Simulation summary

| formula | symmetry | method | remark | result |
|---|---|---|---|---|
| CaCu3Fe2O12Sb2 | Pn-3, no. 201 | r2SCAN+U | - | net magnetic moment μ 0.3 μB/atom |
| syngenite (K2Ca(SO4)2·H2O) | - | r2SCAN | without LO-TO splitting | top zone-centre optical mode 3467 cm⁻¹ |